[r²SCAN+rVV10] B2F4 in P21/c, (100) surface: surface energy = 0.14 J/m²
[r2SCAN meta-GGA] (10-13) ErZnAl surface in P63/mmc: surface energy = 1.34 J/m²
[DFT (PBEsol)] (001) Ba2Sr3Pd surface in Cmcm: surface energy = 0.43 J/m²
[r2SCAN meta-GGA] TbCuAsH in P4/nmm, (112) surface: surface energy = 1.01 J/m²